Computed values

- Bi2CuIrO8 in Cmmm, at 300 K: r2SCAN phonon frequency at 50% of cumulative κ_lat (grain size 100 nm) 72 cm^-1, phonon frequency at 90% of cumulative κ_lat (grain size 100 nm) 182 cm^-1
- MnCs3Br5 in #140: r2SCAN+U+rVV10 rms atomic displacement of cesium per Cartesian direction at 0 K 0.052 Å, rms atomic displacement of manganese per Cartesian direction at 0 K 0.054 Å, rms atomic displacement of bromine per Cartesian direction at 0 K 0.060 Å
- InScBa2S5 in #36, at 600 kelvin: r2SCAN+rVV10 cubic anharmonic force as a percentage of the harmonic force at classical thermal displacements 29, percentage contribution of four-phonon processes to the scattering of heat-carrying phonons 11, tunnelling contribution as a percentage of thermal conductivity 19
- CdCl2 in R-3m: r2SCAN+rVV10 average on-site force constant of Cd 92 N/m, average on-site force constant of Cl 69 N/m
- RuRhBaO6 in #149, at 600 kelvin: r2SCAN lattice thermal conductivity (k_L) 2.8 W/mK, isotopically pure lattice thermal conductivity 2.8 W/mK, κ_lat (grain size 100 nm) 2.6 W/mK, lattice thermal diffusivity 1.1 mm²/s, isochoric heat capacity per unit volume 2.60 MJ/(m³ K), heat-capacity-weighted phonon–phonon linewidth in per cent of frequency 3.6
- TaBO4 in I41/amd: r2SCAN Ta-projected mean phonon frequency 203 cm^-1, B-projected mean phonon frequency 811 cm^-1, O-projected mean phonon frequency 564 cm^-1
- CuAlS2O8 in #12: r2SCAN (remark: has imaginary modes; without LO-TO splitting) top zone-centre optical mode 1267 cm^-1
- SrSiF in #166: r2SCAN average on-site force constant of Sr 107 N/m, average on-site force constant of Si 132 N/m, average on-site force constant of F 70 N/m
- ScCoCa3O6 in #167, at 300 kelvin: r2SCAN+U median group velocity v_g of the heat carriers in the most thermally resistive direction 3.1 km/s, median lifetime of heat-carrying phonons along the direction of lowest thermal conductivity 5.5 ps
- ordered Hf0.25Zr0.75O2 in #2, hole carriers: r2SCAN + SOC (S²σ/τ)_max at T = 300 K 14 ×10¹⁰ W/(m K² s), (S²σ/τ)_max at T = 600 K 25 ×10¹⁰ W/(m K² s), (S²σ/τ)_max at T = 900 K 34 ×10¹⁰ W/(m K² s)
- La5O2NS4 in #12, at 300 kelvin: r2SCAN single-grain lattice thermal conductivity κ_l (a axis, 100 nm grain) 1.9 W/mK, b-axis lattice thermal conductivity of a single 100 nm grain 3.2 W/mK, c-axis lattice thermal conductivity of a single 100 nm grain 1.2 W/mK
- MgAgYTe3 in #11, hole carriers: HSE06 + SOC thermopower S with 1e+18 carriers/cm³ at 900 K 449 μV K⁻¹, thermopower S with 1e+19 carriers/cm³ at 900 K 429 μV K⁻¹, thermopower S with 1e+20 carriers/cm³ at 900 K 248 μV K⁻¹, thermopower S with 1e+21 carriers/cm³ at 900 K 106 μV K⁻¹
- RhRb2F6 in #164: r2SCAN and HSE06 low-frequency dielectric constant 5.8
- K3Zn2F7 in I4/mmm: r2SCAN √⟨u_c²⟩ of K at 298 K 0.109 Å, rms thermal displacement of K atoms normal to the c axis at 298 K 0.126 Å, √⟨u_c²⟩ of Zn at 298 K 0.087 Å, rms thermal displacement of Zn atoms normal to the c axis at 298 K 0.080 Å, √⟨u_c²⟩ of F at 298 K 0.122 Å, rms thermal displacement of F atoms normal to the c axis at 298 K 0.128 Å
- In2Sr3O6 in #139, hole carriers: HSE06 + SOC (S²σ/τ)_max at T = 300 K 9.4 ×10¹⁰ W/(m K² s), (S²σ/τ)_max at T = 600 K 21 ×10¹⁰ W/(m K² s), (S²σ/τ)_max at T = 900 K 33 ×10¹⁰ W/(m K² s)
- zincblende BN, hole carriers: HSE06 + SOC thermopower S with 1e+18 carriers/cm³ at 600 K 677 μV K⁻¹, thermopower S with 1e+19 carriers/cm³ at 600 K 479 μV K⁻¹, thermopower S with 1e+20 carriers/cm³ at 600 K 284 μV K⁻¹, thermopower S with 1e+21 carriers/cm³ at 600 K 112 μV K⁻¹